Calculated properties

Crystal  Symmetry  System  Theory  Remark  Result
GeSi4C5  Cm  +1.5% biaxial strain in the (100) plane  PET-OMat-S (machine-learned potential)  -  energy difference ΔE with respect to the unstrained lattice 5.090 meV per atom; mean in-plane stress (negative in compression) 4.905 GPa
LuSc3Ga2Al2O12  R3  +2.4% uniaxial strain along [0001], other dimensions held  revTPSS  doubtful: it includes the strain energy of another functional's geometry  energy difference ΔE with respect to the unstrained lattice 9.854 meV per atom
Se3 Te1 W2  Imm2  -2.4% biaxial strain in the (010) plane  PET-OMat-S+D3(BJ) (machine-learned potential)  -  energy difference ΔE with respect to the unstrained lattice 15.78 meV per atom; mean in-plane stress (negative in compression) -5.180 GPa
C2 Si1 W1  P6_3mc  -2% biaxial strain in the (11-20) plane  PET-OMat-S (machine-learned potential)  -  energy difference ΔE with respect to the unstrained lattice 12.18 meV per atom; mean in-plane stress (negative in compression) -8.525 GPa
Al1 Ba1 Ge1  P-6m2  +2.25% biaxial strain in the (0001) plane  PET-OMAD-S (machine-learned potential)  -  energy difference ΔE with respect to the unstrained lattice 9.724 meV per atom; mean in-plane stress (negative in compression) 2.333 GPa
Nb4 P5 Ta1  P-6m2  +1% biaxial strain in the (0001) plane  PBE  -  energy difference ΔE with respect to the unstrained lattice 1.967 meV per atom; mean in-plane stress (negative in compression) 2.295 GPa
BiSbSe3  -  sheet, +2.4% biaxial strain in its plane  r2SCAN  -  energy difference ΔE with respect to the unstrained lattice 8.976 meV per atom; average in-plane stress (tensile positive) 2.055 N/m
C1 N5 Ti6  P2/m  +3% uniaxial strain along [010], other dimensions held  GFN1-xTB (tight binding)  -  energy difference ΔE with respect to the unstrained lattice 10.56 meV per atom; tension-positive uniaxial stress 10.27 GPa
strontium aluminum niobate (Sr2AlNbO6)  P4/mmm  -3% biaxial strain in the (100) plane, other dimensions held  PBEsol  -  energy difference ΔE with respect to the unstrained lattice 32.11 meV per atom; mean in-plane stress (negative in compression) -15.26 GPa
tetragonal germanium dioxide  -  -3% uniaxial strain along [001]  rigid-ion Morse (force field)  -  energy difference ΔE with respect to the unstrained lattice 13.43 meV per atom; tension-positive uniaxial stress -15.58 GPa
Ag3CuI4  P-43m  +2.4% biaxial strain in the (110) plane  HSE03  doubtful: it includes the strain energy of another functional's geometry  energy difference ΔE with respect to the unstrained lattice 4.071 meV per atom
In1 Mg5  P-62m  -1.5% uniaxial strain along [0001]  PBE  -  energy difference ΔE with respect to the unstrained lattice 0.480 meV per atom; tension-positive uniaxial stress -0.668 GPa
Sr2HfZrO6  I4/m  -2% biaxial strain in the (110) plane  PBE  -  energy difference ΔE with respect to the unstrained lattice 13.33 meV per atom; mean in-plane stress (negative in compression) -7.691 GPa
Ge1 N8 Si5  I-4  +3% biaxial strain in the (001) plane  GFN1-xTB (tight binding)  -  energy difference ΔE with respect to the unstrained lattice 17.50 meV per atom; mean in-plane stress (negative in compression) 8.700 GPa
Al1 B1 N2  P3m1  -4.5% biaxial strain in the (0001) plane  r2SCAN  -  energy difference ΔE with respect to the unstrained lattice 69.27 meV per atom; mean in-plane stress (negative in compression) -31.87 GPa
La1 Nb1 O6 Pb2  Amm2  -1.5% biaxial strain in the (001) plane  MACE-MPA-0+D3(BJ) (machine-learned potential)  -  energy difference ΔE with respect to the unstrained lattice 3.255 meV per atom; mean in-plane stress (negative in compression) -1.968 GPa
NbW3S3Se5  Cm  -1.5% uniaxial strain along [001]  PBE+D3(BJ)  -  energy difference ΔE with respect to the unstrained lattice 2.572 meV per atom; tension-positive uniaxial stress -2.939 GPa
Mo2NbN3  P-6  +1.5% uniaxial strain along [0001], other dimensions held  MACE-MPA-0 (machine-learned potential)  -  energy difference ΔE with respect to the unstrained lattice 2.763 meV per atom; tension-positive uniaxial stress 5.231 GPa
Sr2HfTiO6  I4/m  -1.5% biaxial strain in the (001) plane  PBEsol  -  energy difference ΔE with respect to the unstrained lattice 6.054 meV per atom; mean in-plane stress (negative in compression) -4.937 GPa
Ba1 O6 Sr1 Zr2  Cmcm  +0.8% biaxial strain in the (001) plane  PBE  -  energy difference ΔE with respect to the unstrained lattice 1.622 meV per atom; mean in-plane stress (negative in compression) 2.328 GPa
Al3In  I4/mmm  +2% biaxial strain in the (001) plane  r2SCAN  doubtful: the k-mesh, or the interpolation on it, may be too coarse  energy difference ΔE with respect to the unstrained lattice 2.873 meV per atom; mean in-plane stress (negative in compression) 1.507 GPa
Cs2 Na2 O5 Sb2  Cm  +2% biaxial strain in the (010) plane, other dimensions held  PBE  -  energy difference ΔE with respect to the unstrained lattice 1.708 meV per atom; mean in-plane stress (negative in compression) 0.637 GPa
aluminum antimonide (AlSb)  F-43m  +3% biaxial strain in the (001) plane  PBE+D3  -  energy difference ΔE with respect to the unstrained lattice 13.04 meV per atom; mean in-plane stress (negative in compression) 2.273 GPa
lead hafnate (PbHfO3)  R3m  +2% biaxial strain in the (0001) plane  PBE  -  energy difference ΔE with respect to the unstrained lattice 9.394 meV per atom; mean in-plane stress (negative in compression) 5.278 GPa
strontium hafnate (SrHfO3)  Imma  +3% biaxial strain in the (001) plane, other dimensions held  WC  -  energy difference ΔE with respect to the unstrained lattice 26.81 meV per atom; mean in-plane stress (negative in compression) 9.955 GPa
Mo1 S4 W1  -  sheet, -2% uniaxial strain in its plane, at right angles to a shortest lattice vector  GFN1-xTB (tight binding)  -  energy difference ΔE with respect to the unstrained lattice 3.737 meV per atom; σ2D (uniaxial, tensile positive) -2.022 N/m
Cu2 O2 Sr1  I4_1/amd  +2% biaxial strain in the (110) plane  PBE+D4  -  energy difference ΔE with respect to the unstrained lattice 4.807 meV per atom; mean in-plane stress (negative in compression) 2.541 GPa
InGaSe2  -  sheet, +2.25% biaxial strain in its plane  PBEsol  -  energy difference ΔE with respect to the unstrained lattice 7.175 meV per atom; average in-plane stress (tensile positive) 1.637 N/m
WMo3S6Se2  Pm  +1% uniaxial strain along [010], other dimensions held  PET-OMat-S+D3(BJ) (machine-learned potential)  -  energy difference ΔE with respect to the unstrained lattice 1.151 meV per atom; tension-positive uniaxial stress 1.976 GPa
In4 P1 Sb3  P-43m  +1.5% uniaxial strain along [110]  AM05  -  energy difference ΔE with respect to the unstrained lattice 1.317 meV per atom; tension-positive uniaxial stress 0.896 GPa
titanium aluminide (TiAl)  P-6m2  +1.6% biaxial strain in the (11-20) plane  PET-OMat-S (machine-learned potential)  -  energy difference ΔE with respect to the unstrained lattice 4.811 meV per atom; mean in-plane stress (negative in compression) 2.703 GPa
tantalum iridium telluride (TaIrTe4)  -  sheet, +1% biaxial strain in its plane  r2SCAN  -  energy difference ΔE with respect to the unstrained lattice 2.297 meV per atom; average in-plane stress (tensile positive) 0.938 N/m